compound & symmetry & theory & remark & hole mass (harmonic mean over directions) [m_e] \\
\hline
ordered Cd$_{0.75}$Hg$_{0.25}$S$_{0.75}$Te$_{0.25}$ & Pmm2, #25 & r2SCAN & doubtful & 0.212 \\
BiVO$_{4}$ & C2/m, #12 & PBEsol & - & 1.706 \\